DFT results

Calculations on an O atom (bonded to 4 Hf at 2.07 to 2.78 Å; 4.7 Å from the defect's centre; 4.0 Å into the amorphous HfO2 from the interface) at an O vacancy (charge +2; 0.4 Å into the amorphous HfO2 from the interface) in a stack of amorphous HfO2 on an amorphous In3GaZn2O8 substrate with HSE06 ΔSCF (remark: atoms' shifts narrowly missed their lab check; one small model of the interface; includes a wider rearrangement of the stack; atoms move off their sites) yield an E_B − ⟨E_B⟩ for O 1s (average taken inside the amorphous HfO2 without the defect) of 0.46 eV. With DD-RSH-CAM, we obtain for an erbium-for-scandium substitution (Er_Sc) in ScAl7N8 in Cm, #8 (ordered alloy) a zero-phonon line energy E_ZPL for capture of an electron by the defect with charge +1 of 4.99 eV, a Franck-Condon shift d_FC for capture of an electron by a center of charge +1 of 0.84 eV, a mean phonon energy ħω for electron capture at q = +1 of 72 meV, a lower bound on the electron–phonon coupling strength (Huang–Rhys S) for electron capture at defect charge +1 of 11.7, a classical ΔE_b for nonradiative electron capture at charge +1 of 5.17 eV and an emission maximum assuming radiative electron capture by a center of charge +1 of 4.16 eV. With rev-vdW-DF2, we obtain for an adsorbed F atom on PtSi(011) with Si termination (axes b < a < c, the most weakly bound atom of an adsorbed layer of 5.1 F atoms/nm² (4 per cell), with the others left on the surface, most stable site) a lowest of the three F normal-mode frequencies in a rigid host of 42 cm-1, a F local vibrational mode (LVM) frequency, middle of three, host frozen of 114 cm-1 and a ν_max(F) (highest of 3 modes, fixed host) of 649 cm-1. With r2SCAN ΔSCF on r2SCAN+rVV10 geometries, we obtain for an Al atom (in AlCl2; bonded to 2 Cl, and to 3 Ta of the surface) of the adsorbed product of the step AlCl3 → AlCl2* + Cl* on clean Ta(110) surface (at a coverage of 0.81/nm²) (remark: its lab check passed, but had no case like this; its calibration, in a metal, may not carry over; the product may have lower forms) a binding energy of the Al 2p3/2 photoemission line (zero at the Fermi level, calibrated using one measured line) of 73.36 eV. Calculations on an O atom (of a hydroxyl; neighbours In at 2.18 Å (which has 6 O), In at 2.25 Å (6 O); H at 0.967 Å; 0.97 Å from the defect) at interstitial H (charge +1; as a hydroxyl; nearest metals In at 2.7 Å, In at 2.8 Å, In at 3.0 Å, Ga at 3.2 Å and Ga at 3.3 Å) in low-density a-InGaZnO4 model with ρ = 5.53 g·cm⁻³ (broadening width 1 eV, energies corrected to reproduce the experimental peak in ZnO) with LAK with a full core hole on r2SCAN geometries (remark: such values missed their lab check; a learned potential made the glass; includes a lasting rearrangement of the glass) yield an O K-edge onset energy (σ = 0.25 Mb) of 532.65 eV, a center of gravity of the O K-edge absorption from 528 to 548 eV of 538.99 eV, a position of the 1st of 3 absorption peaks at the O K edge of 534.8 eV, a photon energy of O K-edge absorption peak 2 of 3 of 538.7 eV and an energy of the 3rd of 3 absorption maxima at the oxygen K edge of 540.2 eV. Calculations on a chromium-for-nickel substitution (Cr_Ni) in Ni2Si in Pnma, #62 (lowest of the nonequivalent sites, elemental-reference or zero-vacancy-energy bounds for the rich limits, equilibrium with other compounds disregarded) with RPBE on r2SCAN geometries (remark: not checked against measurements) yield a solution energy of Cr under Ni-rich conditions, relative to bulk Cr of 0.89 eV and a solution energy of Cr under Si-rich conditions, relative to bulk Cr of 0.12 eV. With r2SCAN ΔSCF on r2SCAN+rVV10 geometries, we obtain for a C atom (in C2H6N; bonded to 3 H and N; one of 2 alike) of reacted ZrCp(NMe2)3 (split into C9H17N2Zr (on Ir) and C2H6N (on Ir)) on clean Ir(111) surface (at a coverage of 0.98/nm²) (remark: not checked against measurements; other products may be lower) a C 1s BE shift (adsorbate-free surface WF added, ref. C bonded to 3 H and N in ZrCp(NMe2)3 gas) of -0.18 eV. With HSE06-D3(BJ)//r2SCAN+rVV10, we obtain for a neutral Te atom on Si's site in clean Si(001)-(2×1) with a top layer of Ge (in-plane supercell area 2.36 nm²) (remark: r2SCAN+rVV10 missed its lab check; includes a rearrangement of the surface; its electronic state is in doubt; may include the trapping of the dopant's carrier) an E_seg(9→3), site below a dimer row, negative = favourable of -1.09 eV and a segregation energy from the ninth to the fourth atomic layer (under a dimer row), negative if favourable of -1.13 eV. Calculations on the etch step (*O)2SiF2 + CF3(g) → (*O)SiF2(CF3) + *O• (CF3• breaking the Si-O back bond, from the Si side) on α-quartz SiO2(0001) surface with a coverage of 9.7 F per nm² (1.44 nm² slab cell) with RPBE//r2SCAN+rVV10 (remark: not checked against measurements) yield an adsorption energy of the unreacted molecule (negative = exothermic) of 0.18 eV and a ΔE_rxn (separated reactants → product) of 2.89 eV. With LDA, we obtain for anatase TiO2 with 1 Zn for Ti and 2 F for O in 16 formula units (lowest arrangement found, stress-free) (remark: the same calculation in r2SCAN+rVV10 missed its lab check; these methods wrongly put other TiO2 phases below rutile) an energy relative to rutile of -4.6 meV per formula unit. With HSE06, we obtain for an O vacancy near the interface of orthorhombic Hf0.5Zr0.5O2(100) on amorphous Al2O3 (5.9 Å into the orthorhombic Hf0.5Zr0.5O2 from interface 1, at a site bonded to 1 Hf + 2 Zr) (remark: one site in one model; a metastable level; this method missed its lab check) a Fermi level above the amorphous Al2O3 VBM at which charge states 0 and -1 have equal formation energy of 4.88 eV, an E_c − E(0/-1), amorphous Al2O3 of 0.56 eV, an E(-1/-2) − E_v, orthorhombic Hf0.5Zr0.5O2 of 4.97 eV, a (-1/-2) transition level below the conduction band minimum of orthorhombic Hf0.5Zr0.5O2 of 0.59 eV, a Fermi level above the amorphous Al2O3 VBM at which charge states -1 and -2 have equal formation energy of 4.76 eV and an E_c − E(-1/-2), amorphous Al2O3 of 0.68 eV. Calculations on the band of the antisymmetric C-H stretch of CH2 bonded to C and three Ru (one mode per cell) at the reacting site after the step ZnEt2 → ZnEt* + Et* on clean Ru(0001) surface (1.0 nm² per periodic cell) with r2SCAN+rVV10 (remark: not checked against measurements; the product may have lower forms) yield a per-cell infrared absorption intensity for light polarized normal to the surface of 0.3 km/mol. Calculations on the reaction O-H* + O-GaMe2* → (O)2GaMe* + CH4 (later ligand exchange; following O-H* + GaMe3 → O-GaMe2* + CH4; the grafted Ga is bonded to two O of the surface) on hydroxylated monoclinic HfO2(001), with 7.6 bridging OH per nm² (A_cell = 1.06 nm²) with rev-vdW-DF2//r2SCAN+rVV10 (remark: r2SCAN+rVV10 missed its lab check on barriers; may be largely strain) yield a barrier height ΔE‡ of 1.51 eV and a backward activation energy from the adsorbed product complex of 1.41 eV. Calculations on a single Hf adatom on the W(100) surface with transition-state theory on RPBE with r2SCAN+rVV10's prefactor (remark: the same calculation in r2SCAN+rVV10 missed its lab check on barriers) yield a hopping rate per path in the easiest direction at 25 °C of 4.5e-11 s⁻¹, a hopping rate per path in the easiest direction at 100 °C of 1.6e-06 s⁻¹, a hopping rate per path in the easiest direction at 250 °C of 0.26 s⁻¹ and a hopping rate per path in the easiest direction at 400 °C of 200 s⁻¹. With LAK with a full core hole on r2SCAN geometries, we obtain for an O atom (neighbours Ga at 1.89 Å (which has 3 O), Zn at 1.93 Å (4 O), In at 2.11 Å (5 O); 3.18 Å from the defect) at an O vacancy (charge 0; the missing O was bonded to 2 In, 1 Ga and 1 Zn; nearest metals Zn at 1.7 Å, Ga at 1.7 Å, In at 2.6 Å, In at 3.0 Å and In at 3.7 Å) in amorphous InGaZnO_x (In/Ga/Zn molar ratio 3/2/1) (broadening width 1 eV, energies corrected to reproduce the experimental peak in ZnO) (remark: such values missed their lab check; a learned potential made the glass) an oxygen K-edge absorption peak energy (5th of 5 peaks) of 544.4 eV. With harmonic transition-state theory on optB88-vdW//rev-vdW-DF2, we obtain for the reaction Ti(C6H6)2* → Ti(C6H6)* + C6H6* on Si-terminated C54-TiSi2(111) precovered with 1.7 C6H6 per nm² (slab cell with a surface area of 1.82 nm²) (remark: the same calculation in rev-vdW-DF2 missed its lab check on clean surfaces' barriers; the path may rise further; any barrier to entering the layer is left out; only an estimate, as no saddle converged; may be too fast, as any rise to the separated fragments isn't counted) a log₁₀ of the reaction probability per gas-surface collision at 300 °C, without blocking by the layer of 0.0. Calculations on scandium-doped HfO2 in the polar Pca2_1 phase, Sc on 6.25% of cation sites with compensating V_O on 1.56% of O sites (uniform switching through the tetragonal structure, (001) film, ε_biax = 0%, one quasirandom Hf30Sc2O63 cell) with PBEsol (remark: the same calculation in r2SCAN+rVV10 missed its lab check; real films switch at far lower fields) yield an intrinsic E_c from the steepest slope of the path (forward) of 15.2 MV/cm and a backward intrinsic coercive field (maximum-slope estimate from the switching path) of 14.5 MV/cm. With PBEsol, we obtain for magnesium-doped ZrO2 in the polar Pca2_1 phase, Mg on 6.25% of cation sites with compensating V_O on 3.12% of O sites ((001) film with ε_xx = ε_yy = +2% in the film plane, one Zr30Mg2O62 SQS supercell, homogeneous reversal, former spacer layers carrying the polarization afterwards and former polar layers acting as spacers) (remark: not checked against measurements) a switching barrier E_b of 21.7 meV per formula unit, an energy offset of the reversed-polarization state from the starting state, without dopant migration of 16.1 meV per formula unit and a spontaneous polarization P_s (half the switched charge along c) of 38.1 μC/cm². Calculations on SiH3SiH2 adsorbed on Si-terminated IrSi(011) (axes b < a < c) precovered with 5.1 F per nm² (slab cell with a surface area of 1.57 nm²) with r2SCAN+rVV10//rev-vdW-DF2 (remark: the same calculation in rev-vdW-DF2 missed its lab check on clean surfaces; a bond is so stretched that an adsorbate may be little more than its pieces; an adsorbate has partly split) yield an adsorption energy difference from the bare surface (positive if weaker) of 0.08 eV. With r2SCAN+rVV10, we obtain for the reaction AsH2C(CH3)3(g) → AsHC(CH3)3* + H* (dissociative adsorption) at the two atoms of one dimer (bare As and bare As) on clean InAs(001)-β2(2×4) (the dimer is a top one, 2.96 nm² cell) (remark: this method missed its lab check on barriers; the adsorbed state is at another site) an energy barrier measured from the adsorbed state of 1.47 eV. With PBEsol on HSE06 geometries, we obtain for substitutional silver (Ag_C) in C in Fd-3m, #227 (charge +2, spin 1/2, about C3v symmetry, nucleus: C with 4 C at 1.52 to 1.54 Å, 3.64 Å from the atom with the most spin, mean of 3 alike) an isotropic ¹³C hyperfine coupling constant of 8.10 MHz, a dipolar ¹³C hyperfine coupling constant T (A∥ = a_iso + 2T) of 1.70 MHz and a net unpaired spin inside the atomic Voronoi polyhedron of 0.011 electrons. Calculations on GaP in F-43m, #216 (fully relaxed (111)[1-10] shear deformation) with r2SCAN (remark: not checked against measurements) yield an engineering shear strain γ at the ideal shear strength of 31.5 %. With transition-state theory on r2SCAN-D4//ωB97M-V, we obtain for the gas-phase reaction RhCl(PF3)2 + H2 → RhH(PF3)2 + HCl (remark: not checked against measurements; the saddle lies below the separated products; oxidative addition wasn't searched) a log10 of the rate per molecule in s⁻¹ at a co-reactant partial pressure of 100 Pa and 200 °C of -2.7, a log10 of the rate per molecule in s⁻¹ at a co-reactant partial pressure of 100 Pa and 300 °C of -0.7 and a log10 of the rate per molecule in s⁻¹ at a co-reactant partial pressure of 100 Pa and 400 °C of 0.6. Calculations on interstitially incorporated F close to where the SiO2 film meets the Si(001) substrate in model 2 (1.3 Å into Si, measured from interface 1, 2 Si bonds (q = +1), 1 Si bonds (q = -1)) with HSE06 (remark: one site in one model) yield a total spin magnetisation in charge state +1 of 0.00 Bohr magnetons, a closest-neighbor bond length of the F atom, to Si, charge state +1 of 1.767 Å and an IAO charge of the F atom, charge state +1 of -0.46 e. Calculations on a Ga atom (neighbours O at 1.79, 1.88 and 1.88 Å; H at 1.62 Å; nearest metal Ga at 3.09 Å; 1.62 Å from the defect) at an O vacancy holding one H (charge +1; as H on metal; the missing O was bonded to 3 Ga; nearest metals Ga at 1.9 Å, Ga at 2.0 Å, Ga at 2.4 Å, Ga at 2.8 Å and Ga at 3.6 Å) in a-Ga2O3 with r2SCAN (remark: such values missed their lab check; a learned potential made the glass; the sign means little, as η is near 1) yield a gallium-71 quadrupolar coupling C_Q of 17.3 MHz and an asymmetry η_Q of the quadrupole coupling tensor of 0.88. Calculations on a bilayer of MoSiGeN4 (N-Ge-N-Mo-N-Si-N from the bottom) on WSi2N4 midway between AbBcBbA BcCaCcB and AbBcBbA CaAbAaC stacking (bottom-up stacking notation, uppercase anions, strained into a commensurate 1×1 cell) with rev-vdW-DF2 (remark: not checked against measurements) yield an energy vs. the AbBcBbA BcCaCcB stacking of 14.17 meV per unit cell, a vertical separation between the closest atomic planes of neighboring layers of 3.031 Å and a potential step (top vacuum minus bottom vacuum) of 573.2 mV. With rev-vdW-DF2, we obtain for an ordered monolayer of the phosphonic acid C10H6F17O3P (R-PO(OH)2 → RPO3H* + ½ H2, R = 1H,1H,2H,2H-perfluorodecyl) on bare Ni(111) surface (Γ = 3.21 molecules nm⁻², 1/cell) (remark: this kind of calculation missed its lab check; such changes were mostly too negative) a Φ_coated − Φ_uncoated of 0.18 eV. With r2SCAN with semicore states, we obtain for an O atom (bonded to 2 In and 1 Ga at 1.86 to 2.12 Å) in a-InGaO (In:Ga = 1:1) (melt-quench model no. 8, without defects) (remark: such values missed their lab check; a learned potential made the glass) a ¹⁷O C_Q of 3.62 MHz. With optB88-vdW//rev-vdW-DF2, we obtain for HMe-amd adsorbed on Al-terminated NiAl(100) (HMe-amd: N,N'-dimethylacetamidine) (remark: the same calculation in rev-vdW-DF2 missed its lab check) an E_ads (negative if bound) of -3.29 eV and a formation energy referenced to gas-phase CH4, NH3 and H2 of 1.20 eV. With ωB97M-V/C-PCM//B3LYP-D4, we obtain for Ge–Si bond cleavage in Ge(OH)F2-SiH3 (a cluster model of SiGe) by HF2⁻ in aqueous solution (microsolvated by 3 extra waters, 1 mol/L etchant, associative route) (remark: this method missed its lab check) a relative Gibbs energy of the pre-reactive complex (25 °C, separated reactants as zero) of 14.4 kJ mol⁻¹, a free energy of intermediate 1 (adduct) at 25 °C with respect to the separated reactants of -3.6 kJ mol⁻¹, a relative Gibbs energy of the adduct INT2 (25 °C, separated reactants as zero) of 42.9 kJ mol⁻¹, a ΔG‡ for Ge-Si cleavage with H transfer via TS3 measured from the separated reactants at 25 °C of 141.7 kJ mol⁻¹ and a ΔG_PC relative to isolated reactants (T = 25 °C) of -37.1 kJ mol⁻¹. Calculations on the aqueous cleavage of the In-O bond of In(OH)2(H2O)-OGa(OH)2(H2O) (a cluster model of an oxide of In, Ga, Zn or Sn, such as IGZO or ITO) by HF2⁻ (3 further explicit waters, etchant at 1 mol/L, a path on which the metal first binds the new group) with ωB97M-V/SMD//B3LYP-D4 (remark: this method missed its lab check; includes the metal's uptake of water; the metal may hold too few waters; forms with a further bridge, which can be much lower, were left out) yield a G(TS2) − ΣG(isolated reactants) for the In–F bond-forming step at 25 °C of -44.1 kJ mol⁻¹. Calculations on an O atom (bonded to 2 In and 1 Ga; 3.91 Å from the defect) at interstitial H (charge +1; as a hydroxyl; nearest metals Ga at 2.4 Å, Ga at 2.7 Å, Ga at 2.7 Å, Ga at 3.4 Å and In at 3.5 Å) in amorphous InGaZnO_x (In/Ga/Zn molar ratio 2/3/1) with HSE06 on r2SCAN geometries (remark: such values missed their lab check; a learned potential made the glass) yield a ¹⁷O C_Q of 4.80 MHz.